{"formula": "hydrogenated amorphous SiC with 42 atomic percent hydrogen (simulated as Si40C44H60)", "case": "reaction Si-C + HBr → Si-Br + H-C of one molecule with one Si-C bond, at one typical 1.92 Å bond of the attacked SiC4 unit, leaving-group C attached to 2 H and 2 Si, its other bonds at 103°, 109° and 120° to this one", "xc": "PBE0-D3(BJ) on r2SCAN+rVV10 geometries", "remark": "barely checked against measurements; the glass is a bond-switching model; other bonds change too; probably about 0.2 eV too low, to judge by coupled cluster on molecules; the highest of 2 saddles; a higher saddle may lie on the way", "reaction barrier measured from the free molecule and the empty glass [eV]": 3.09, "activation energy relative to the molecule's lowest-energy state next to the bond [eV]": 0.35}
{"formula": "c-indium oxide", "case": "Si–Mg defect pair (Si_In–Mg_In), charge-state-specific ground-state geometry", "xc": "HSE", "remark": "not checked against measurements", "minimum principal component of the elastic dipole tensor for q = 0 (positive = expansive) [eV]": -16.5, "median of the three elastic dipole tensor eigenvalues for the defect with charge 0 (positive when the crystal tends to expand) [eV]": -13.0, "highest principal component of the elastic dipole tensor, P_max (charge state 0, positive for expansion of the host) [eV]": -8.7}
{"formula": "free-standing (011) slab of nonpolar orthorhombic (Pbcn) HfO2 with 8 cation layers", "case": "planes indexed using lattice constants 4.9, 5.7, 5.2 Å, after adsorption of 2 H2O on each face of the 38 Å² cell", "xc": "r2SCAN+rVV10", "remark": "not checked against measurements; sensitive to the arrangement of H", "cation layer 7–8 spacing (numbering from the higher-E_vac side) [Å]": 1.863}
{"formula": "gaseous SnH2Ph", "case": "name: dihydrido(phenyl)tin", "xc": "binary-encounter-Bethe (BEB) theory on G0W0 levels//ωB97X-D3(BJ)", "remark": "not checked against measurements", "Maxwellian-averaged ionization rate coefficient at an electron temperature of 2 eV [m³/s]": 9.8e-16, "Maxwellian-averaged ionization rate coefficient at an electron temperature of 3 eV [m³/s]": 6.3e-15, "Maxwellian-averaged ionization rate coefficient at an electron temperature of 5 eV [m³/s]": 3.4e-14, "Maxwellian-averaged ionization rate coefficient at an electron temperature of 10 eV [m³/s]": 1.6e-13}
{"formula": "KTaO3", "sg": "Pm-3m", "case": "cubic perovskite structure, in tension along [111], other stresses relaxed", "xc": "r²SCAN", "remark": "run without spin, though a magnetic state lies lower at the highest stress; past the first instability in r2SCAN", "K-O bond length (most elongated bond of this type) under a tensile strain of 1% [Å]": 2.838, "K-O bond length (most elongated bond of this type) under a tensile strain of 2.5% [Å]": 2.862, "K-O bond length (most elongated bond of this type) under a tensile strain of 5% [Å]": 2.904, "K-O bond length (most elongated bond of this type) under a tensile strain of 7.5% [Å]": 2.947, "K-O bond length (most elongated bond of this type) under a tensile strain of 10% [Å]": 2.990, "K-O bond length (most elongated bond of this type) under a tensile strain of 12.5% [Å]": 3.035}
{"formula": "gaseous RuCl4", "case": "name: ruthenium tetrachloride", "xc": "G0W0@ωB97X-D3(BJ)//ωB97X-D3(BJ)", "remark": "not checked against measurements; a ground state's spin is unsure", "negative of the energy of occupied level 7 relative to vacuum, counted from the highest, degenerate levels grouped [eV]": 25.4, "negative of the energy of occupied level 8 relative to vacuum, counted from the highest, degenerate levels grouped [eV]": 25.6}
{"formula": "the aqueous conversion of [Hg(C2HO4)(H2O)5]⁺ (octahedral, singlet, ligand bound by 1 carboxyl O, protonated at carboxyl O) to [Hg(C2HO4)(H2O)3]⁺ (trigonal bipyramidal, singlet, ligand bound by 2 carboxyl O, protonated at carboxyl O)", "case": "balanced by liquid water; ligand, in any protonation state: oxalate", "xc": "LC-ωPBE-D3(BJ)/SMD//B3LYP-D4 with no outer waters", "remark": "not checked against measurements", "change in standard Gibbs free energy at 25 °C [kJ/mol]": -9.5}
{"formula": "wurtzite AlN", "sg": "P63mc", "case": "Fe on Al's site, charge +1, spin 2, about C3v symmetry, nucleus: Al with 4 N at 1.87 to 1.90 Å, 3.14 Å from the atom with the most spin, mean of 6 alike", "xc": "PBEsol on HSE06 geometries", "site spin magnetisation (Voronoi-cell integration) [electrons]": 0.017}
{"formula": "gaseous BaMe2", "case": "name: dimethylbarium", "xc": "binary-encounter-Bethe (BEB) theory on G0W0 levels//ωB97X-D3(BJ)", "remark": "not checked against measurements; too low, as an outer core shell is left out", "total electron-impact ionization cross section at 50 eV [Å²]": 14.6, "total electron-impact ionization cross section at 70 eV [Å²]": 14.2, "total electron-impact ionization cross section at 100 eV [Å²]": 12.9, "total electron-impact ionization cross section at 200 eV [Å²]": 9.35, "total electron-impact ionization cross section at 500 eV [Å²]": 5.13, "total electron-impact ionization cross section at 1000 eV [Å²]": 3.02}
{"formula": "PtAl2", "sg": "Fm-3m", "case": "fluorite-type structure, in tension along [211], other stresses relaxed", "xc": "r²SCAN", "remark": "past the first instability in r2SCAN", "ΔV/V0 at 7.5% tensile strain [%]": 1.7, "ΔV/V0 at 8.1% tensile strain [%]": 1.7, "ΔV/V0 at 8.8% tensile strain [%]": 1.4, "ΔV/V0 at 10% tensile strain [%]": -1.3}
{"formula": "gas-phase ligand exchange MnCp2 + AlCl3 → MnCpCl + AlCpCl2", "xc": "PBE0-D3(BJ)//ωB97X-D3(BJ)", "remark": "not checked against measurements; a ground state's spin is unsure", "enthalpy of reaction at 298 K [kJ/mol]": -9.4}
{"formula": "amorphous indium-gallium oxide (1:2 In:Ga)", "case": "O atom (neighbours Ga at 1.82 Å (which has 4 O), Ga at 1.87 Å (4 O), In at 2.14 Å (5 O)), sample 7, generated by quenching, no defect introduced, smeared by 1 eV, energy axis anchored to the peak position measured for ZnO", "xc": "r2SCAN with half a core hole", "remark": "such values missed their lab check; a learned potential made the glass", "oxygen K-edge XAS onset (0.25 Mb cross-section threshold) [eV]": 532.72, "E_centroid (O K-edge XAS, 528–548 eV) [eV]": 539.16, "energy of the 1st of 2 peaks in the oxygen K-edge X-ray absorption spectrum [eV]": 536.7, "photon energy of O K-edge absorption peak 2 of 2 [eV]": 538.2}
{"formula": "AlCl3* → AlCl2* + Cl* on Co(0001)", "xc": "r2SCAN+rVV10//rev-vdW-DF2", "remark": "the same calculation in rev-vdW-DF2 missed its lab check; it probably has a faster way to split; an earlier saddle may be higher; a reactant or product has no intact minimum", "ETS relative to the gas-phase reactant [eV]": -2.01}
{"formula": "adsorbate-free Mo(110)", "case": "band of the Mo-O stretch of O bonded to C and three Mo (the higher in wavenumber of 2 such; one mode per cell) at the reacting site before the step OMe* + H* → MeOH (earlier: MeOH dissociates at a bond to H), 1.1 nm² supercell", "xc": "r2SCAN+rVV10", "bond length averaged over the stretching bonds [Å]": 2.128, "bond-parallel Cartesian force constant k∥ between the two bonded atoms [eV/Å²]": 8.0, "contribution of the assigned motion to the band [%]": 79}
{"formula": "bare α-Al2O3(0001)", "case": "ligand transfer O* + TiF4 → O-TiF3* + F*, which hands F to a top Al atom (originally bonded to 3 O), 1.37 nm² cell", "xc": "r2SCAN+rVV10", "F-Al separation at the saddle point (bond formed in the reaction) [Å]": 1.67, "Ti-O separation at the saddle point (bond formed in the reaction) [Å]": 2.01, "Ti-F separation at the saddle point (bond broken in the reaction) [Å]": 2.67, "lower bound on the imaginary frequency of the transition state [cm^-1]": 109}
{"formula": "cadmium telluride", "case": "Cl interstitial, chemical potentials referenced to the elemental phases", "xc": "r2SCAN+rVV10 with HSE06 band edges", "remark": "a lower state may be missing; not checked against measurements", "formation energy for EF in the middle of the band gap [eV]": -0.04, "ground-state defect charge for EF − EV = Eg/2 [e]": -1}
{"formula": "beta-gallium oxide", "case": "substitutional Rh on the Ga site, oct. Ga site, uncharged, defect conc. 1E20/cm³, temp. 300 K, relaxation-time approx.", "xc": "HSE06 (partly with r2SCAN force constants) + T-matrix and Boltzmann transport", "remark": "the same calculation in r2SCAN missed its lab check", "phonon frequency at 50% cumulative lattice thermal conductivity [THz]": 2.2, "phonon mean free path at 50% cumulative thermal conductivity [nm]": 76}
{"formula": "gallium arsenide", "case": "Ta interstitial, charge +2, spin 3/2, about Td symmetry, nucleus: Ga with 4 As at 2.37 to 2.54 Å and 1 Ta at 2.68 Å, 2.68 Å from the atom with the most spin, mean of 4 alike", "xc": "PBEsol on HSE06 geometries", "remark": "the isotropic part lacks core polarization", "⁶⁹Ga isotropic hyperfine coupling [MHz]": 1.76, "dipolar hyperfine coupling T(⁶⁹Ga) (A∥ = A_iso + 2T) [MHz]": 2.24}
{"formula": "Si(100)-(2×1):H,OH (one of each per dimer, OH at the same end of every dimer in a row)", "case": "band of the N-C stretch of CH3 bonded to N (mixed with the N-C stretch of CH2 bonded to C and N; C-C stretch of CH3 bonded to C; the higher in wavenumber of 2 such; one mode per cell) at the reacting site after the step O-H* + Hf(NEtMe)4 → O-Hf(NEtMe)3* + HNEtMe, 1.2 nm² supercell", "xc": "GGA-PBEsol", "remark": "not checked against measurements; the product may have lower forms; rough, from few k-points", "in-plane IR intensity per cell (x + y) [km/mol]": 28}
{"formula": "protonolysis reaction GeHF3(g) + HF(g) → GeF4(g) + H2(g)", "xc": "r2SCAN-D4//ωB97X-D3(BJ)", "remark": "the same calculation in ωB97M-V missed its lab check on activation energies", "enthalpy of activation at 298 K (singlet pathway, from separated reactants) [kJ/mol]": 128.7}
{"formula": "a-In–Ga–Zn–O with cation ratio In:Ga:Zn = 1:3:2", "case": "O atom (bonded to 2 In and 1 Ga; 3.25 Å from the defect) at an O vacancy (charge +2; the missing O was bonded to 1 In, 2 Ga and 1 Zn; nearest metals In at 2.1 Å, Zn at 2.3 Å, Ga at 2.4 Å, Ga at 2.4 Å and In at 2.8 Å)", "xc": "LAK on r2SCAN geometries", "remark": "such values missed their lab check; a learned potential made the glass", "C_Q (e²qQ/h) of ¹⁷O [MHz]": 3.89}
{"formula": "gas-phase addition WOF4 + SiCl(CH3)3 → W(Si(CH3)3(O))ClF4", "xc": "transition-state theory with Eckart tunneling on ωB97M-V//ωB97X-D3(BJ)", "remark": "not checked against measurements; may be far slower at low pressure", "log₁₀ of the rate coefficient in cm³ molecule⁻¹ s⁻¹ at 100 °C in the high-pressure limit": -27.1, "log₁₀ of the rate coefficient in cm³ molecule⁻¹ s⁻¹ at 200 °C in the high-pressure limit": -24.6, "log₁₀ of the rate coefficient in cm³ molecule⁻¹ s⁻¹ at 300 °C in the high-pressure limit": -23.0, "log₁₀ of the rate coefficient in cm³ molecule⁻¹ s⁻¹ at 400 °C in the high-pressure limit": -21.8}
{"formula": "α-cristobalite SiO2(101) with 4.9 Si-CH3 per nm²", "case": "O atom (in O4Ru; bonded to Ru, and to Si of the surface) of reacted RuO4 (turned into CH3O4Ru (with CH3 from the slab, on Si)), coverage 0.61 per nm²", "xc": "HSE06 ΔSCF on r2SCAN+rVV10 geometries", "remark": "its lab check passed, but had no case like this; other products may be lower", "O 1s BE (vs. E_vac of the adsorbate-free surface, one-point calibration to experiment) [eV]": 536.53, "XPS chemical shift of O 1s from the substrate component [eV]": -0.22}
{"formula": "subsurface interstitial B under the Mo/Si-terminated tetragonal MoSi2(110) surface", "case": "1.9 B atoms/nm², most stable site 2.15 to 4.3 Å deep", "xc": "BEEF-vdW on rescaled rev-vdW-DF2 geometries", "remark": "the same calculation in rev-vdW-DF2 missed its lab check on pure metals", "ΔE_abs for BH3(g) → B(abs) + 3/2 H2(g) (negative if exothermic) [eV]": 0.59, "energy difference ΔE with respect to B at the surface adsorption site [eV]": 0.80}